amorphous In-Zn mixed oxide with a molar In-to-Zn ratio of 1:3, metal with a share of the trapped electrons at an O vacancy holding one H (charge -1; with two electrons trapped on metals)
functional: r2SCAN ΔSCF
remark: not checked against measurements; a learned potential made the glass; without the cell's charged background, about 0.2 eV higher per unit of positive charge; most sites may ionize in a larger cell; some sites include a lasting rearrangement of the glass; most sites are probably less stable than at charge +1
core-level Zn 2p binding-energy shift (relative to its element's mean in the defect-free film, mean over the 4 sites where it's bonded to 2 O): 0.36 eV
core-level Zn 2p binding-energy shift (relative to its element's mean in the defect-free film, mean over the 6 sites where it's bonded to 3 O): -0.07 eV

amorphous In-Zn oxide (In:Zn = 1:5), Zn atom (neighbours O at 1.93, 1.94, 2.00 and 2.05 Å; nearest metal Zn at 2.85 Å; 2.49 Å from the defect) at interstitial H (charge +1; as a hydroxyl; nearest metals Zn at 2.5 Å, Zn at 2.5 Å, Zn at 2.6 Å, Zn at 2.7 Å and Zn at 2.8 Å)
functional: r2SCAN ΔSCF
remark: not checked against measurements; a learned potential made the glass; includes a lasting rearrangement of the glass; without the cell's charged background, about 0.2 eV higher per unit of positive charge
core-level Zn 2p binding-energy shift (relative to its element's mean in the defect-free film): 0.31 eV